SnSi4C (space group Imm2), at 8 GPa | LDA | lowest optical phonon frequency at Γ (imaginary shown as negative): 82.94 cm⁻¹
Zn5SSe2Te2 (space group R3m) | PET-OMAD-S+D3(BJ) (machine-learned potential) | lowest optical phonon frequency at Γ (imaginary shown as negative): 29.09 cm⁻¹ | isotropic average of the lattice thermal conductivity tensor at 300 K: 8.711 W/(m K) | lattice thermal conductivity κ_⊥ (normal to c) at 300 K: 9.691 W/(m K) | lattice contribution to the c-axis thermal conductivity at 300 K: 6.751 W/(m K) | isotopically pure lattice thermal conductivity κ_pure at 300 K, averaged over x, y and z: 9.026 W/(m K)
hafnium zirconium lead oxide (HfZr2PbO8) (space group I-42m) | PBEsol | lowest optical phonon frequency at Γ (imaginary shown as negative): 50.68 cm⁻¹ | average ε_∞: 6.078 | long-wavelength refractive index n_∞ averaged over polarisation directions: 2.465 | birefringence Δn (n_e − n_o): -0.164
Bi3Sr6IBr2 (space group C2/m), +4.5% biaxial strain parallel to (001), zero out-of-plane strain | HSE06 | lowest optical phonon frequency at Γ (imaginary shown as negative): -30.90 cm⁻¹
rubidium lithium scandium arsenide (RbLi2ScAs2) (space group P-3m1) | PBEsol | lowest optical phonon frequency at Γ (imaginary shown as negative): 59.59 cm⁻¹
AlBiCu2OSe3 (space group P1) | SevenNet-0 (machine-learned potential) | lowest optical phonon frequency at Γ (imaginary shown as negative): 45.31 cm⁻¹
TaCuRhZn intermetallic (space group I-4m2) | SevenNet-l3i5 (machine-learned potential) | lowest optical phonon frequency at Γ (imaginary shown as negative): 92.30 cm⁻¹
Li2GeSe3 (space group Imm2) | PBEsol | lowest optical phonon frequency at Γ (imaginary shown as negative): 38.85 cm⁻¹
calcium bismuth oxide (CaBi2O6) (space group P-31m), biaxially strained by +1% in the (0001) plane | MACE-MPA-0 (machine-learned potential) | lowest optical phonon frequency at Γ (imaginary shown as negative): 69.25 cm⁻¹
francium silver copper selenide (FrAgCu2Se2) (space group C2/m), biaxially strained by -1% in the (010) plane | r2SCAN | lowest optical phonon frequency at Γ (imaginary shown as negative): 44.10 cm⁻¹ | average ε_∞: 4.833 | long-wavelength refractive index n_∞ averaged over polarisation directions: 2.199
Hf2IrAl3 intermetallic (space group R-3m) | PBEsol | lowest optical phonon frequency at Γ (imaginary shown as negative): 89.77 cm⁻¹ | basal-plane resistivity due to electron-phonon scattering at 300 K: 33.50 μΩ cm | phonon-limited resistivity along the c axis at 300 K: 20.50 μΩ cm | EPC constant λ: 0.367 | electronic mean free path ℓ at 300 K: 5.945 nm
2H-CuScO2 (space group P63/mmc), uniaxial [1-100] strain of -3% | r2SCAN | lowest optical phonon frequency at Γ (imaginary shown as negative): 52.59 cm⁻¹ | average ε_∞: 5.553 | long-wavelength refractive index n_∞ averaged over polarisation directions: 2.357
Ga2Sc4CN (space group P-3m1) | PET-MAD-S 1.6 (machine-learned potential) | lowest optical phonon frequency at Γ (imaginary shown as negative): 67.30 cm⁻¹
Hg4STe3 (space group Cm) | Stillinger-Weber (force field) | lowest optical phonon frequency at Γ (imaginary shown as negative): 39.95 cm⁻¹
Hg4SiGe3Te4 (space group P3m1), biaxially strained by -1.5% in the (0001) plane | PET-OMat-S (machine-learned potential) | lowest optical phonon frequency at Γ (imaginary shown as negative): 32.59 cm⁻¹
CuAl2-type NiZr2 | PBEsol | lowest optical phonon frequency at Γ (imaginary shown as negative): 125.2 cm⁻¹
lead scandium tin oxide (PbSc2SnO6) (space group R3) | r2SCAN | lowest optical phonon frequency at Γ (imaginary shown as negative): 83.07 cm⁻¹ | average ε_∞: 4.939 | long-wavelength refractive index n_∞ averaged over polarisation directions: 2.223 | birefringence Δn (n_e − n_o): -0.057
CrB3 (space group R-3m) | PBEsol | lowest optical phonon frequency at Γ (imaginary shown as negative): 286.0 cm⁻¹
Ga4As3Bi (space group P-43m) | r2SCAN | lowest optical phonon frequency at Γ (imaginary shown as negative): 59.57 cm⁻¹
HRhS2 (space group Pmn21), biaxially strained by -1% in the (010) plane | HSE06+D3 | lowest optical phonon frequency at Γ (imaginary shown as negative): 98.36 cm⁻¹
Al5P2AsSb2 (space group R3m), biaxially strained by -1% in the (0001) plane | r2SCAN | lowest optical phonon frequency at Γ (imaginary shown as negative): 44.42 cm⁻¹
lead selenide (PbSe2) (space group I4/mcm) | PBEsol | lowest optical phonon frequency at Γ (imaginary shown as negative): -48.12 cm⁻¹
lithium silver indium chloride (Li2AgInCl6) (space group R3) | MACE-MPA-0 (machine-learned potential) | lowest optical phonon frequency at Γ (imaginary shown as negative): 27.43 cm⁻¹
ScNi5 (space group F-43m) | PET-OMat-S (machine-learned potential) | lowest optical phonon frequency at Γ (imaginary shown as negative): 84.99 cm⁻¹